monoclinic TaNbW₂S₅O₃ (Cm, No. 8) / r2SCAN meta-GGA / mean distance from O to its 3 nearest neighbours 2.085 Å / mean distance from S to its 3 nearest neighbours 2.430 Å
monoclinic WMo₂VO₈ (Cm, No. 8) / PBE+D3(BJ) / mean distance from O to its 3 nearest neighbours 2.012 Å